uncovered Cu(111) compared with OH/NH-terminated β-Si₃N₄(0001) (6.0 and 6.0 per nm² respectively), initial uptake of HfCl4 after the inhibitor 3-hexyne (100 Pa; a full layer wherever it stays), 10 Pa precursor partial pressure by transition-state theory on optB88-vdW//r²SCAN+rVV10 (no better than guessing on published processes) (remark: r2SCAN+rVV10 missed its lab check on sticking probabilities; first steps on ideal surfaces, not a film's selectivity; the limits are for a further step that takes 1 s or no time; the slab has a lower form; this approach missed its lab check on selectivity; uptake on Cu(111) is rough; uptake on hydroxylated Si3N4 may be too low) → lower bound on log₁₀(r_Cu(111)/r_Si₃N₄) for hydroxylated Si₃N₄ at 150 °C -8.1, lower bound on log₁₀(r_Cu(111)/r_Si₃N₄) for hydroxylated Si₃N₄ at 250 °C -9.6, lower bound on log₁₀(r_Cu(111)/r_Si₃N₄) for hydroxylated Si₃N₄ at 350 °C -4.6, upper end of the estimated range of log10 of the Cu(111) versus hydroxylated Si₃N₄ uptake-rate ratio at 150 °C 6.5, upper end of the estimated range of log10 of the Cu(111) versus hydroxylated Si₃N₄ uptake-rate ratio at 250 °C 6.2, upper end of the estimated range of log10 of the Cu(111) versus hydroxylated Si₃N₄ uptake-rate ratio at 350 °C 6.0